Crystal  Case  Method  Remark  log₁₀ rate constant (s⁻¹) at 200 °C  log₁₀ rate constant (s⁻¹) at 300 °C  log₁₀ rate constant (s⁻¹) at 400 °C
outward diffusion of P at the Si-terminated hexagonal MoSi2(10-11) surface  1.4 P atoms/nm², from its most stable site up to 2.15 Å deep to that on the surface  rev-vdW-DF2 + harmonic transition-state theory  not checked against measurements; a host atom moved far off its site; metastable, as a structure with a displaced host atom lies over 1 eV lower; the saddle leads to a state with a displaced host atom  5.5  6.8  7.7
O out-diffusion at Si-terminated ZrSi2(021)  axes c < a < b, the most weakly bound atom of an adsorbed layer of 4.9 O atoms/nm² (3 per cell), with the others left on the surface, from its most stable site up to 2.58 Å deep to that on the surface  BEEF-vdW + harmonic transition-state theory on rescaled rev-vdW-DF2 geometries and vibrations  not checked against measurements  5.4  6.7  7.6
inward diffusion of N at the Si-terminated C49-TiSi2(021) surface  axes a < c < b, 1.2 N atoms/nm², from its most stable site up to 2.37 Å deep to that 2.37 to 4.73 Å deep  BEEF-vdW + harmonic transition-state theory on rescaled rev-vdW-DF2 geometries and vibrations  not checked against measurements; the real surface would probably be partly covered by its own adatoms  -3.4  -0.5  1.5
inward migration of atomic fluorine at the (110) surface of rhodium  1.6 F/nm², most stable site at depth ≤ 2.15 Å → most stable site at 2.15–4.3 Å depth  r2SCAN+rVV10 + harmonic transition-state theory on rescaled rev-vdW-DF2 geometries and vibrations  not checked against measurements; a host atom moved far off its site  -1.8  0.7  2.4
S out-diffusion at the stepped Ru(10-15) surface  S coverage 1.0 nm⁻², lowest-energy subsurface site (depth ≤ 2.15 Å) → lowest-energy adsorption site  r2SCAN+rVV10 + harmonic transition-state theory on rescaled rev-vdW-DF2 geometries and vibrations  not checked against measurements; a host atom moved far off its site; metastable, as a structure with a displaced host atom lies lower; the saddle leads to a state with a displaced host atom  5.1  6.5  7.4